Simulation summary

Crystal & Symmetry & System & Functional & Remark & Work function [eV] \\
\hline
Bi1 In3 Sn1 & C2/m & (100) slab, t$_{film}$ = 11.4 Å & HSE & - & 4.0 \\
Sr5Ca & Pmmn & (010) surface, 6.2 Å film & TASK & - & 2.3 \\
TiNiSnS3 & - & Bi substituting for Sn in a sheet, 1 in 6 & r²SCAN & doubtful & 4.5 \\
BaPt2InSn & P21/m & (010) surface, 9.3 Å film & GGA-PBEsol & - & 3.7 \\
Ir2 Sb1 Sn1 Sr1 & P4/nmm & (100) slab, t$_{film}$ = 4.4 Å & r²SCAN & - & 3.7 \\
V5Al4 & I4/mmm & (110) surface, 18.4 Å film & r²SCAN & - & 4.6 \\
Rh2Pd3 & - & (0001) film, about 11 Å thick ({111} on the underlying cubic axes), with Cu for the outermost Rh & HSE & - & 4.5 \\
Au1 Cr1 Pd3 & C2/c & (001) slab, t$_{film}$ = 4.5 Å & r²SCAN & not the ground state & 5.0 \\